Relaxed structures from a DFT study of these cases:
- an S vacancy with added F near the interface of h-BN on monolayer MoS2
- an S vacancy near the interface of h-BN on monolayer MoS2

They can include metastable forms and reference structures, such as a clean host or a free molecule. Learned potentials proposed many of the starting structures, and made any amorphous part.

A periodic cell (B126Mo26N126S51, charge -1, net moment 1 μB), relaxed in r2SCAN+rVV10:
329
Lattice="11.4384 0 0 0 19.8119 0 0 0 16.3476" pbc="T T T"
S 9.101 0.767 1.425
S 6 1.548 1.448
S 0.769 0.01 1.454
S 2.942 2.31 1.493
S 11.275 3.065 1.488
S 8.242 3.814 1.49
S 5.134 4.598 1.508
S 2.041 5.35 1.528
S 10.411 6.109 1.542
S 7.343 6.866 1.542
S 4.25 7.638 1.547
S 10.858 14.493 1.547
S 7.779 15.254 1.538
S 4.7 16.019 1.536
S 1.626 16.776 1.531
S 9.986 17.535 1.484
S 6.896 18.3 1.477
S 3.825 19.065 1.507
S 1.167 8.4 1.556
S 9.532 9.158 1.56
S 6.457 9.918 1.561
S 3.373 10.687 1.562
S 0.293 11.45 1.564
S 8.656 12.206 1.56
S 5.578 12.969 1.558
S 2.498 13.734 1.558
Mo 7.345 0.323 2.961
Mo 4.269 1.039 3.045
Mo 1.171 1.787 3.032
Mo 9.523 2.473 3.012
Mo 6.467 3.301 3.034
Mo 10.444 19.372 2.966
Mo 3.376 4.073 3.063
Mo 0.282 4.819 3.079
Mo 8.66 5.574 3.084
Mo 5.576 6.355 3.087
Mo 2.488 7.116 3.099
Mo 10.849 7.879 3.109
Mo 7.775 8.638 3.111
Mo 4.693 9.408 3.112
Mo 1.612 10.175 3.117
Mo 9.972 10.937 3.117
Mo 6.897 11.699 3.115
Mo 3.817 12.466 3.115
Mo 0.735 13.234 3.113
Mo 9.097 13.995 3.104
Mo 6.022 14.759 3.099
Mo 2.944 15.523 3.098
Mo 11.297 16.294 3.078
Mo 8.226 17.066 3.058
Mo 5.15 17.817 3.065
Mo 2.061 18.574 3.061
S 0.687 0.052 4.595
S 6.081 1.536 4.588
S 2.934 2.29 4.601
S 11.246 2.978 4.598
S 8.231 3.717 4.599
S 5.149 4.554 4.612
S 2.047 5.314 4.636
S 10.409 6.077 4.648
S 7.338 6.834 4.649
S 7.785 15.299 4.638
S 4.712 16.053 4.644
S 1.617 16.811 4.634
S 9.972 17.657 4.586
S 6.953 18.402 4.581
S 3.823 19.09 4.615
S 4.254 7.613 4.653
S 1.171 8.383 4.663
S 9.531 9.148 4.667
S 6.458 9.912 4.667
S 3.376 10.685 4.669
S 0.293 11.454 4.67
S 8.656 12.219 4.667
S 5.582 12.985 4.664
S 2.5 13.752 4.663
S 10.852 14.528 4.655
B 5.211 0.296 7.926
B 2.759 0.769 7.91
N 6.572 0.768 7.945
B 0.307 1.24 7.939
N 4.121 1.24 7.902
N 1.669 1.712 7.915
B 9.295 1.712 7.936
B 6.844 2.183 7.926
N 10.656 2.183 7.94
B 4.394 2.656 7.908
N 8.206 2.655 7.933
B 1.942 3.128 7.918
N 5.755 3.128 7.92
N 3.304 3.601 7.923
B 10.93 3.598 7.928
N 0.853 4.072 7.935
B 8.478 4.07 7.926
B 6.027 4.543 7.943
N 9.84 4.543 7.927
N 7.389 5.015 7.941
B 10.113 5.958 7.949
N 3.304 16.807 7.949
B 3.577 18.222 7.936
N 4.939 18.693 7.944
N 2.486 19.165 7.933
N 9.023 0.296 7.951
B 3.576 5.015 7.972
B 1.126 5.486 7.975
N 4.938 5.487 7.986
N 2.488 5.958 8.014
N 0.037 6.429 7.984
B 7.66 6.43 7.964
B 5.21 6.902 8.026
N 9.023 6.902 7.96
N 6.571 7.373 8.012
B 0.309 7.844 8.015
B 9.296 8.316 7.975
B 6.843 8.788 8.013
N 10.658 8.787 7.995
N 8.205 9.259 7.983
N 5.754 9.731 8.046
B 10.93 10.202 7.992
N 0.853 10.673 8.023
B 8.478 10.674 7.97
B 6.026 11.146 8.01
N 9.84 11.146 7.963
B 3.575 11.617 8.03
N 7.388 11.618 7.976
B 1.125 12.089 7.998
N 4.937 12.089 8.011
N 2.487 12.56 8.004
B 10.113 12.562 7.967
N 0.036 13.033 7.976
B 7.661 13.034 7.971
B 5.21 13.504 7.979
N 9.023 13.506 7.973
B 2.759 13.976 7.973
N 6.572 13.977 7.978
B 0.308 14.449 7.982
N 4.121 14.448 7.966
N 1.669 14.92 7.971
B 9.296 14.922 8
B 6.845 15.393 7.99
N 10.657 15.393 8.009
B 4.394 15.864 7.958
N 8.207 15.864 8.019
B 1.942 16.336 7.965
N 5.756 16.335 7.981
B 10.929 16.808 8.011
N 0.852 17.28 7.99
B 8.479 17.279 8.019
B 6.029 17.75 7.975
N 9.84 17.751 8.028
N 7.39 18.222 8.004
B 1.124 18.695 7.965
B 10.112 19.165 7.985
N 0.035 19.637 7.977
B 7.661 19.636 7.964
B 2.76 7.372 8.057
N 4.121 7.844 8.078
N 1.67 8.315 8.066
B 4.393 9.259 8.072
B 1.942 9.73 8.059
N 3.303 10.202 8.076
N 5.211 0.3 11.214
B 9.024 0.3 11.208
N 2.76 0.772 11.217
B 6.573 0.772 11.21
N 0.309 1.244 11.212
B 4.122 1.244 11.217
B 1.671 1.715 11.217
N 9.296 1.716 11.206
N 6.845 2.187 11.212
B 10.658 2.187 11.212
N 4.394 2.659 11.22
B 8.207 2.659 11.213
N 1.943 3.131 11.223
B 5.756 3.13 11.221
B 3.305 3.602 11.227
N 10.93 3.602 11.222
B 0.854 4.074 11.229
N 8.479 4.074 11.225
N 6.028 4.545 11.232
B 9.841 4.545 11.231
N 3.577 5.017 11.239
B 7.39 5.017 11.236
N 1.126 5.489 11.244
B 4.939 5.489 11.243
B 2.488 5.961 11.249
N 10.113 5.961 11.247
B 8.207 15.867 11.247
N 1.943 16.338 11.247
B 5.756 16.339 11.244
B 3.305 16.81 11.242
N 10.931 16.81 11.238
B 0.854 17.282 11.235
N 8.479 17.282 11.229
N 6.028 17.753 11.228
B 9.841 17.754 11.225
N 3.577 18.225 11.229
B 7.39 18.225 11.221
N 1.126 18.697 11.223
B 4.939 18.697 11.223
B 2.487 19.169 11.223
N 10.113 19.169 11.212
B 0.037 19.64 11.214
N 7.662 19.64 11.208
B 0.037 6.432 11.252
N 7.662 6.432 11.251
N 5.211 6.904 11.257
B 9.024 6.904 11.256
N 2.76 7.376 11.262
B 6.573 7.376 11.26
N 0.309 7.848 11.266
B 4.122 7.848 11.265
B 1.671 8.319 11.269
N 9.296 8.319 11.269
N 6.846 8.791 11.272
B 10.658 8.791 11.272
N 4.394 9.263 11.275
B 8.207 9.263 11.274
N 1.943 9.735 11.278
B 5.756 9.735 11.276
B 3.305 10.206 11.278
N 10.93 10.206 11.279
B 0.854 10.678 11.28
N 8.479 10.678 11.28
N 6.028 11.15 11.279
B 9.841 11.15 11.28
N 3.577 11.622 11.28
B 7.39 11.622 11.278
N 1.126 12.093 11.279
B 4.939 12.093 11.278
B 2.488 12.565 11.277
N 10.113 12.565 11.277
B 0.037 13.037 11.274
N 7.662 13.037 11.274
N 5.211 13.508 11.272
B 9.024 13.509 11.271
N 2.76 13.98 11.27
B 6.573 13.98 11.267
N 0.309 14.451 11.265
B 4.122 14.452 11.265
B 1.671 14.924 11.261
N 9.296 14.923 11.258
N 6.845 15.395 11.254
B 10.658 15.395 11.254
N 4.394 15.867 11.251
N 9.023 0.301 14.399
B 8.48 17.284 14.437
N 9.841 17.755 14.411
N 7.39 18.226 14.423
B 10.112 19.17 14.413
N 0.035 19.642 14.442
B 7.663 19.641 14.425
B 5.212 0.301 14.501
B 2.759 0.773 14.525
N 6.573 0.772 14.463
B 0.307 1.244 14.48
N 4.122 1.245 14.53
N 1.669 1.717 14.518
B 9.295 1.715 14.455
B 6.845 2.187 14.491
N 10.657 2.188 14.477
B 4.394 2.66 14.529
N 8.206 2.659 14.484
B 1.943 3.132 14.526
N 5.756 3.132 14.517
N 3.305 3.605 14.526
B 10.93 3.602 14.517
N 0.854 4.075 14.521
B 8.479 4.074 14.524
B 6.027 4.547 14.517
N 9.841 4.546 14.534
B 3.577 5.02 14.501
N 7.389 5.019 14.528
B 1.127 5.49 14.513
N 4.939 5.492 14.492
N 2.488 5.963 14.482
B 10.114 5.962 14.546
N 0.037 6.434 14.525
B 7.661 6.434 14.538
B 5.21 6.907 14.485
B 2.76 7.378 14.469
N 6.572 7.378 14.512
B 0.31 7.849 14.523
N 4.121 7.85 14.456
N 1.671 8.321 14.481
B 6.844 8.793 14.534
B 4.393 9.264 14.482
B 1.943 9.735 14.502
N 5.754 9.736 14.513
N 3.304 10.207 14.487
N 0.854 10.679 14.543
B 3.576 11.622 14.532
N 4.938 12.094 14.549
B 9.296 14.927 14.529
B 6.846 15.398 14.526
N 10.658 15.398 14.514
N 8.207 15.869 14.486
B 1.942 16.342 14.538
N 5.757 16.341 14.517
N 3.304 16.812 14.544
B 10.929 16.814 14.472
N 0.852 17.285 14.49
B 6.03 17.756 14.483
B 3.577 18.228 14.526
B 1.125 18.7 14.484
N 4.94 18.698 14.502
N 2.487 19.17 14.514
N 9.024 6.906 14.557
B 9.296 8.32 14.568
N 10.659 8.792 14.558
N 8.206 9.264 14.573
B 10.931 10.207 14.572
B 8.478 10.679 14.594
B 6.027 11.151 14.552
N 9.841 11.151 14.603
N 7.389 11.623 14.588
B 1.126 12.094 14.563
N 2.487 12.566 14.554
B 10.113 12.567 14.593
N 0.036 13.039 14.58
B 7.662 13.039 14.583
B 5.211 13.51 14.568
N 9.024 13.511 14.58
B 2.759 13.982 14.57
N 6.573 13.982 14.565
B 0.308 14.455 14.557
N 4.121 14.454 14.57
N 1.67 14.926 14.56
B 4.395 15.87 14.552

A periodic cell (B126Mo26N126S51, charge -2, net moment 2 μB), relaxed in r2SCAN+rVV10:
329
Lattice="11.4384 0 0 0 19.8119 0 0 0 16.3476" pbc="T T T"
S 9.023 0.537 1.431
S 5.93 1.312 1.465
S 2.873 2.068 1.502
S 11.24 2.833 1.471
S 8.13 3.602 1.472
S 5.052 4.358 1.513
S 1.971 5.113 1.526
S 10.33 5.869 1.534
S 7.25 6.632 1.537
S 4.163 7.396 1.545
S 10.766 14.248 1.546
S 7.686 14.998 1.533
S 4.61 15.775 1.538
S 1.535 16.538 1.535
S 9.894 17.277 1.48
S 6.807 18.044 1.477
S 3.743 18.826 1.516
S 0.685 19.59 1.471
S 1.082 8.156 1.552
S 9.442 8.914 1.555
S 6.364 9.674 1.557
S 3.281 10.442 1.56
S 0.201 11.206 1.561
S 8.563 11.958 1.556
S 5.484 12.722 1.555
S 2.405 13.493 1.557
Mo 7.276 0.036 2.966
Mo 1.103 1.554 3.042
Mo 9.458 2.299 2.967
Mo 6.385 3.071 3.042
Mo 10.331 19.092 2.968
Mo 4.196 0.799 3.053
Mo 3.299 3.838 3.069
Mo 0.212 4.584 3.069
Mo 8.57 5.343 3.073
Mo 5.489 6.118 3.087
Mo 2.405 6.877 3.098
Mo 10.763 7.638 3.101
Mo 7.685 8.398 3.106
Mo 4.602 9.166 3.11
Mo 1.521 9.932 3.113
Mo 9.881 10.691 3.113
Mo 6.804 11.453 3.111
Mo 3.724 12.221 3.113
Mo 0.642 12.988 3.111
Mo 9.004 13.743 3.1
Mo 5.93 14.507 3.097
Mo 2.852 15.278 3.098
Mo 11.202 16.043 3.079
Mo 8.134 16.803 3.055
Mo 5.066 17.567 3.07
Mo 1.974 18.331 3.064
S 6.019 1.282 4.587
S 2.864 2.052 4.609
S 11.165 2.753 4.591
S 8.161 3.491 4.593
S 5.066 4.32 4.618
S 1.966 5.078 4.636
S 10.326 5.835 4.635
S 7.253 6.597 4.646
S 7.693 15.042 4.635
S 4.623 15.804 4.644
S 1.524 16.568 4.633
S 9.868 17.395 4.599
S 6.873 18.135 4.595
S 3.741 18.847 4.617
S 0.586 19.615 4.589
S 4.167 7.373 4.654
S 1.081 8.14 4.659
S 9.443 8.902 4.661
S 6.366 9.668 4.664
S 3.283 10.44 4.667
S 0.2 11.208 4.667
S 8.564 11.97 4.663
S 5.489 12.737 4.661
S 2.406 13.508 4.661
S 10.758 14.279 4.653
B 5.239 0.373 7.938
B 2.786 0.845 7.924
N 4.149 1.316 7.919
N 1.696 1.788 7.937
B 6.872 2.258 7.95
B 4.421 2.731 7.912
B 1.969 3.203 7.921
N 5.783 3.203 7.93
N 3.331 3.676 7.914
B 10.956 3.673 7.947
N 0.88 4.147 7.939
B 8.505 4.145 7.945
B 6.054 4.618 7.937
N 9.867 4.618 7.947
B 3.604 5.09 7.945
N 7.416 5.09 7.947
B 10.14 6.032 7.945
B 4.421 15.939 7.948
N 3.331 16.883 7.941
B 3.604 18.299 7.932
N 4.967 18.769 7.947
N 2.514 19.242 7.944
N 9.05 0.373 7.973
N 6.6 0.844 7.97
B 0.334 1.316 7.965
B 9.323 1.788 7.968
N 10.684 2.259 7.977
N 8.233 2.73 7.97
B 1.153 5.561 7.955
N 4.965 5.563 7.961
N 2.515 6.035 7.981
N 0.064 6.505 7.968
B 7.688 6.505 7.957
B 5.237 6.977 8.004
N 9.05 6.977 7.955
B 2.787 7.448 8.03
N 6.598 7.45 8.001
B 0.337 7.92 7.999
B 9.322 8.392 7.971
B 6.87 8.864 8.015
N 10.685 8.863 7.994
N 8.232 9.335 7.992
B 10.957 10.278 7.998
N 0.88 10.749 8.04
B 8.505 10.75 7.98
B 6.053 11.222 8.033
N 9.867 11.221 7.973
N 7.415 11.693 7.993
B 1.153 12.165 8.014
N 4.964 12.165 8.045
N 2.514 12.636 8.034
B 10.14 12.637 7.96
N 0.063 13.108 7.976
B 7.688 13.109 7.966
B 5.237 13.58 7.992
N 9.05 13.581 7.952
B 2.786 14.052 7.985
N 6.598 14.052 7.971
B 0.335 14.525 7.965
N 4.147 14.523 7.977
N 1.697 14.995 7.966
B 9.323 14.997 7.962
B 6.872 15.468 7.963
N 10.685 15.468 7.973
N 8.234 15.94 7.98
B 1.969 16.412 7.95
N 5.783 16.411 7.961
B 10.956 16.885 7.984
N 0.88 17.356 7.976
B 8.507 17.356 7.994
B 6.056 17.827 7.961
N 9.868 17.827 8.014
N 7.418 18.298 7.998
B 1.152 18.771 7.966
B 10.14 19.242 7.991
N 0.062 19.714 7.996
B 7.689 19.713 7.976
N 4.148 7.921 8.06
N 1.698 8.392 8.052
B 4.42 9.335 8.077
B 1.97 9.806 8.066
N 5.781 9.807 8.064
N 3.331 10.278 8.098
B 3.603 11.693 8.06
N 5.236 0.374 11.217
B 9.049 0.374 11.21
N 2.785 0.846 11.22
B 6.598 0.846 11.213
N 0.334 1.318 11.215
B 4.147 1.317 11.22
B 1.696 1.789 11.22
N 9.322 1.789 11.208
N 6.87 2.261 11.215
B 10.683 2.261 11.215
N 4.419 2.733 11.224
B 8.232 2.732 11.216
N 1.968 3.204 11.227
B 5.781 3.204 11.224
B 3.33 3.676 11.231
N 10.956 3.676 11.225
B 0.879 4.147 11.232
N 8.505 4.148 11.227
N 6.054 4.619 11.235
B 9.866 4.619 11.233
N 3.602 5.091 11.242
B 7.415 5.091 11.238
N 1.151 5.563 11.246
B 4.964 5.562 11.246
N 10.139 6.035 11.248
N 4.419 15.941 11.25
B 8.232 15.941 11.245
N 1.969 16.412 11.245
B 5.781 16.413 11.243
B 3.33 16.884 11.241
N 10.956 16.884 11.236
B 0.879 17.356 11.234
N 8.505 17.355 11.228
N 6.053 17.827 11.228
B 9.866 17.828 11.225
N 3.602 18.299 11.229
B 7.415 18.299 11.221
N 1.151 18.771 11.223
B 4.964 18.771 11.224
B 2.513 19.242 11.224
N 10.139 19.242 11.212
B 0.062 19.714 11.216
N 7.687 19.714 11.21
B 2.513 6.034 11.251
B 0.062 6.506 11.253
N 7.688 6.506 11.252
N 5.237 6.978 11.258
B 9.049 6.978 11.257
N 2.785 7.45 11.263
B 6.598 7.449 11.261
N 0.334 7.921 11.266
B 4.147 7.921 11.266
B 1.696 8.393 11.269
N 9.322 8.393 11.268
N 6.871 8.865 11.271
B 10.683 8.865 11.271
N 4.42 9.337 11.274
B 8.232 9.336 11.273
N 1.968 9.809 11.276
B 5.781 9.808 11.275
B 3.33 10.28 11.277
N 10.956 10.28 11.277
B 0.879 10.752 11.277
N 8.505 10.752 11.277
N 6.054 11.224 11.277
B 9.866 11.224 11.277
N 3.603 11.696 11.277
B 7.415 11.696 11.275
N 1.151 12.167 11.276
B 4.964 12.168 11.275
B 2.513 12.639 11.274
N 10.139 12.639 11.274
B 0.062 13.111 11.271
N 7.688 13.111 11.271
N 5.237 13.582 11.269
B 9.049 13.583 11.267
N 2.786 14.054 11.267
B 6.598 14.055 11.264
N 0.334 14.526 11.262
B 4.147 14.526 11.262
B 1.696 14.998 11.258
N 9.322 14.997 11.255
N 6.871 15.469 11.251
B 10.684 15.47 11.251
N 9.049 0.375 14.376
N 6.599 0.846 14.447
B 9.321 1.788 14.427
N 10.682 2.261 14.447
N 9.867 17.829 14.432
N 7.416 18.3 14.436
B 10.138 19.244 14.411
N 0.061 19.715 14.428
B 7.689 19.715 14.419
B 5.238 0.375 14.498
B 2.785 0.847 14.519
B 0.333 1.318 14.463
N 4.148 1.318 14.522
N 1.695 1.79 14.504
B 6.871 2.26 14.478
B 4.42 2.732 14.538
N 8.232 2.732 14.456
B 1.968 3.204 14.534
N 5.782 3.204 14.519
N 3.33 3.677 14.547
B 10.955 3.674 14.508
N 0.879 4.148 14.527
B 8.504 4.146 14.513
B 6.054 4.619 14.533
N 9.866 4.619 14.524
B 3.603 5.092 14.537
N 7.415 5.091 14.53
B 1.152 5.562 14.537
N 4.965 5.565 14.526
N 2.514 6.036 14.519
N 0.063 6.507 14.542
B 7.687 6.506 14.547
B 5.236 6.979 14.509
B 2.786 7.45 14.495
N 6.598 7.451 14.521
B 0.336 7.921 14.535
N 4.147 7.923 14.472
N 1.697 8.394 14.49
B 6.869 8.866 14.528
B 4.419 9.337 14.472
B 1.969 9.808 14.49
N 5.78 9.81 14.491
N 3.33 10.281 14.461
N 0.88 10.752 14.521
B 6.052 11.224 14.523
B 3.602 11.695 14.496
B 1.151 12.167 14.54
N 4.963 12.167 14.508
N 2.513 12.638 14.517
B 5.236 13.583 14.546
B 2.785 14.055 14.549
N 4.146 14.526 14.549
B 6.871 15.472 14.544
N 10.683 15.471 14.54
N 8.233 15.943 14.518
B 1.968 16.415 14.548
N 5.782 16.414 14.531
N 3.33 16.886 14.549
B 10.955 16.887 14.497
N 0.878 17.358 14.503
B 8.506 17.358 14.464
B 6.056 17.829 14.499
B 3.603 18.302 14.532
B 1.15 18.774 14.487
N 4.965 18.772 14.505
N 2.513 19.244 14.509
B 10.139 6.033 14.555
N 9.049 6.979 14.561
B 9.322 8.393 14.568
N 10.684 8.865 14.554
N 8.231 9.338 14.559
B 10.956 10.28 14.559
B 8.504 10.752 14.576
N 9.866 11.224 14.585
N 7.414 11.696 14.563
B 10.139 12.64 14.59
N 0.062 13.111 14.571
B 7.687 13.112 14.578
N 9.049 13.584 14.589
N 6.597 14.055 14.56
B 0.334 14.528 14.564
N 1.696 14.998 14.556
B 9.322 15.001 14.556
B 4.42 15.943 14.555

A periodic cell (B126Mo26N126S51, charge -2, net moment 2 μB), relaxed in r2SCAN+rVV10:
329
Lattice="11.4384 0 0 0 19.8119 0 0 0 16.3476" pbc="T T T"
S 0.462 19.427 1.433
S 8.806 0.393 1.467
S 5.746 1.15 1.506
S 2.677 1.913 1.474
S 11.007 2.684 1.475
S 7.927 3.442 1.517
S 4.848 4.194 1.53
S 1.77 4.949 1.537
S 10.127 5.715 1.54
S 7.04 6.476 1.548
S 2.205 13.331 1.543
S 10.562 14.08 1.53
S 7.489 14.856 1.536
S 4.412 15.622 1.533
S 1.333 16.361 1.481
S 9.685 17.123 1.476
S 6.618 17.907 1.517
S 3.557 18.671 1.474
S 3.961 7.233 1.554
S 0.881 7.993 1.556
S 9.24 8.753 1.558
S 6.159 9.518 1.56
S 3.079 10.283 1.56
S -0.001 11.037 1.554
S 8.361 11.8 1.553
S 5.284 12.572 1.555
Mo 3.977 0.634 3.045
Mo 0.896 1.378 2.968
Mo 9.262 2.152 3.046
Mo 1.767 18.172 2.971
Mo 10.153 18.927 2.967
Mo 6.175 2.919 3.073
Mo 3.089 3.664 3.073
Mo 0.01 4.424 3.077
Mo 8.366 5.201 3.091
Mo 5.282 5.957 3.101
Mo 2.202 6.717 3.104
Mo 10.561 7.479 3.108
Mo 7.479 8.246 3.111
Mo 4.399 9.009 3.114
Mo 1.319 9.771 3.112
Mo 9.68 10.533 3.11
Mo 6.602 11.3 3.111
Mo 3.52 12.069 3.109
Mo 0.442 12.824 3.097
Mo 8.807 13.587 3.094
Mo 5.731 14.359 3.096
Mo 2.642 15.126 3.077
Mo 11.012 15.883 3.054
Mo 7.944 16.646 3.069
Mo 4.85 17.412 3.064
Mo 7.072 19.691 3.055
S 8.896 0.359 4.588
S 5.738 1.132 4.612
S 2.602 1.831 4.594
S 11.039 2.571 4.596
S 7.943 3.403 4.622
S 4.842 4.16 4.641
S 1.766 4.916 4.639
S 10.13 5.681 4.649
S 10.57 14.123 4.633
S 7.502 14.884 4.642
S 4.401 15.65 4.631
S 1.307 16.473 4.599
S 9.752 17.211 4.595
S 6.617 17.926 4.618
S 3.461 18.694 4.591
S 7.044 6.456 4.657
S 3.96 7.219 4.661
S 0.881 7.984 4.663
S 9.242 8.749 4.664
S 6.161 9.518 4.667
S 3.078 10.288 4.666
S 0 11.052 4.662
S 8.366 11.817 4.66
S 5.285 12.588 4.659
S 2.196 13.363 4.651
B 5.299 0.424 7.936
B 2.846 0.896 7.934
N 4.209 1.367 7.931
B 4.481 2.781 7.927
N 5.843 3.253 7.945
N 3.391 3.726 7.932
B 6.115 4.668 7.948
B 3.663 5.14 7.944
N 9.11 13.631 7.944
B 0.396 14.575 7.937
N 1.758 15.046 7.948
B 9.383 15.047 7.934
B 6.932 15.518 7.949
N 10.745 15.518 7.934
B 4.48 15.99 7.938
N 8.294 15.99 7.948
B 2.029 16.462 7.928
N 5.843 16.461 7.94
N 3.391 16.933 7.923
B 11.017 16.935 7.946
N 0.94 17.406 7.944
B 6.116 17.877 7.936
B 3.664 18.35 7.915
B 1.212 18.821 7.938
N 5.026 18.82 7.928
N 2.574 19.293 7.935
N 9.111 0.423 8.025
N 6.661 0.894 7.977
B 0.395 1.367 7.977
N 1.756 1.839 7.967
B 9.383 1.837 8.016
B 6.933 2.309 7.972
N 10.744 2.31 8.02
N 8.294 2.781 8.009
B 2.029 3.253 7.951
B 11.016 3.723 7.99
N 0.939 4.197 7.972
B 8.566 4.195 7.984
N 9.927 4.668 7.991
N 7.477 5.14 7.968
B 1.212 5.611 7.961
N 5.026 5.613 7.955
N 2.574 6.085 7.966
B 10.199 6.082 7.966
N 0.123 6.555 7.968
B 7.748 6.555 7.972
B 5.297 7.028 7.995
N 9.11 7.027 7.97
B 2.847 7.499 8.004
N 6.659 7.5 8.004
B 0.396 7.97 7.98
N 4.209 7.972 8.037
N 1.758 8.443 8.019
B 9.382 8.443 7.975
B 6.93 8.915 8.027
N 10.745 8.914 7.979
N 8.292 9.387 8.005
B 2.03 9.857 8.04
B 11.017 10.329 7.982
N 0.941 10.8 8.017
B 8.564 10.802 7.995
N 9.927 11.272 7.972
N 7.475 11.745 8.022
B 1.213 12.216 7.998
N 2.574 12.687 8.032
B 10.2 12.688 7.95
N 0.124 13.158 7.955
B 7.747 13.16 7.979
B 5.297 13.631 8.011
B 2.846 14.102 7.983
N 6.658 14.102 7.984
N 4.208 14.573 7.985
B 8.567 17.406 7.963
N 9.928 17.878 7.982
N 7.478 18.349 7.975
B 10.2 19.292 7.985
N 0.123 19.764 7.96
B 7.751 19.764 7.989
B 4.48 9.386 8.07
N 5.842 9.858 8.077
N 3.391 10.329 8.087
B 6.113 11.273 8.059
B 3.663 11.744 8.066
N 5.024 12.216 8.071
N 5.298 0.422 11.225
B 9.111 0.422 11.219
N 2.847 0.893 11.219
B 6.66 0.893 11.227
N 0.396 1.365 11.216
B 4.209 1.365 11.227
B 1.758 1.837 11.222
N 9.383 1.837 11.225
N 6.932 2.309 11.235
B 10.745 2.308 11.226
N 4.481 2.78 11.236
B 8.294 2.78 11.235
N 2.03 3.252 11.234
B 5.843 3.251 11.242
B 3.392 3.723 11.242
N 11.018 3.724 11.238
B 0.941 4.195 11.242
N 8.567 4.196 11.247
B 9.928 4.667 11.249
N 0.396 14.573 11.244
B 4.209 14.574 11.248
B 1.758 15.045 11.241
N 9.384 15.045 11.243
N 6.933 15.517 11.242
B 10.745 15.517 11.236
N 4.481 15.988 11.237
B 8.294 15.989 11.237
N 2.03 16.46 11.228
B 5.843 16.46 11.235
B 3.392 16.932 11.228
N 11.018 16.931 11.223
B 0.941 17.404 11.219
N 8.566 17.403 11.226
N 6.115 17.875 11.227
B 9.928 17.875 11.219
N 3.664 18.347 11.221
B 7.477 18.347 11.224
N 1.213 18.818 11.211
B 5.026 18.819 11.224
B 2.575 19.29 11.216
N 10.201 19.29 11.213
B 0.124 19.762 11.213
N 7.749 19.762 11.222
N 6.115 4.667 11.253
N 3.664 5.139 11.255
B 7.477 5.138 11.256
N 1.213 5.611 11.256
B 5.026 5.61 11.259
B 2.575 6.082 11.26
N 10.201 6.083 11.261
B 0.124 6.554 11.263
N 7.75 6.554 11.266
N 5.299 7.026 11.268
B 9.111 7.026 11.267
N 2.847 7.497 11.269
B 6.66 7.497 11.27
N 0.396 7.969 11.271
B 4.209 7.969 11.271
B 1.758 8.441 11.271
N 9.384 8.441 11.273
N 6.933 8.912 11.274
B 10.745 8.913 11.272
N 4.482 9.384 11.274
B 8.294 9.384 11.273
N 2.03 9.856 11.273
B 5.843 9.856 11.274
B 3.392 10.328 11.272
N 11.018 10.328 11.272
B 0.941 10.8 11.27
N 8.567 10.8 11.272
N 6.116 11.271 11.271
B 9.928 11.272 11.269
N 3.664 11.743 11.268
B 7.477 11.743 11.268
N 1.213 12.215 11.264
B 5.026 12.215 11.266
B 2.575 12.687 11.261
N 10.201 12.686 11.261
B 0.124 13.159 11.257
N 7.75 13.158 11.26
N 5.299 13.63 11.257
B 9.111 13.63 11.255
N 2.847 14.102 11.251
B 6.66 14.102 11.254
N 9.114 0.419 14.401
B 0.398 1.362 14.429
B 9.387 1.833 14.429
N 10.747 2.306 14.421
B 10.204 19.288 14.416
N 0.126 19.76 14.399
B 5.302 0.419 14.514
B 2.849 0.891 14.499
N 6.664 0.89 14.48
N 4.212 1.362 14.521
N 1.759 1.834 14.469
B 6.936 2.304 14.503
B 4.484 2.776 14.549
N 8.297 2.776 14.469
B 2.032 3.247 14.521
N 5.847 3.248 14.545
B 11.019 3.718 14.491
N 0.942 4.192 14.519
B 8.569 4.19 14.519
N 9.93 4.663 14.517
B 5.301 7.023 14.542
B 2.851 7.494 14.536
N 6.662 7.496 14.539
N 4.212 7.967 14.508
N 1.761 8.438 14.53
B 6.934 8.911 14.524
B 4.484 9.382 14.482
N 8.296 9.382 14.547
B 2.034 9.853 14.51
N 5.845 9.854 14.477
N 3.395 10.325 14.465
N 0.944 10.796 14.529
B 6.117 11.269 14.488
B 3.667 11.74 14.473
N 7.478 11.74 14.52
B 1.216 12.212 14.53
N 5.028 12.211 14.467
N 2.578 12.682 14.491
B 7.751 13.156 14.544
B 5.3 13.627 14.505
B 2.849 14.099 14.515
N 6.661 14.098 14.527
N 4.211 14.569 14.512
N 1.761 15.042 14.528
B 6.935 15.515 14.54
N 10.748 15.515 14.541
B 4.484 15.986 14.537
N 8.297 15.987 14.532
B 2.032 16.459 14.526
N 5.846 16.457 14.535
N 3.394 16.929 14.531
B 11.02 16.931 14.499
N 0.943 17.402 14.487
B 8.571 17.402 14.494
B 6.119 17.874 14.521
N 9.932 17.874 14.452
B 3.667 18.346 14.524
N 7.481 18.345 14.479
B 1.215 18.818 14.463
N 5.03 18.816 14.516
N 2.577 19.288 14.485
B 7.754 19.759 14.456
N 3.394 3.72 14.555
B 6.118 4.663 14.562
B 3.667 5.135 14.567
N 7.48 5.135 14.551
B 1.216 5.606 14.556
N 5.029 5.608 14.565
N 2.578 6.08 14.557
B 10.203 6.077 14.562
N 0.126 6.551 14.565
B 7.752 6.55 14.562
N 9.113 7.023 14.57
B 0.4 7.966 14.565
B 9.386 8.438 14.573
N 10.748 8.91 14.572
B 11.021 10.325 14.565
B 8.568 10.797 14.552
N 9.93 11.268 14.57
B 10.203 12.684 14.574
N 0.127 13.155 14.558
N 9.113 13.627 14.569
B 0.399 14.572 14.55
B 9.386 15.044 14.556
